Computed values

When La3Co2Cu (P21/c) is calculated with r²SCAN, the avg. Bader vol. (La) is 25.1 Å3, the avg. Bader vol. (Co) is 20.2 Å3 and the avg. Bader vol. (Cu) is 22.6 Å3.
When ScPd2Ga2Sn (P-3m1) is calculated with r²SCAN, the magnitude of e²qQ/h at the Pd site is 88.1 MHz, the highest NQR transition frequency for Pd is 26.4 MHz, the EFG Vzz (Ga) is 9.63 ×10²¹ V/m², the EFG asymmetry (Ga) is 0.00, the magnitude of e²qQ/h at the Ga site is 39.8 MHz and the highest NQR transition frequency for Ga is 19.9 MHz.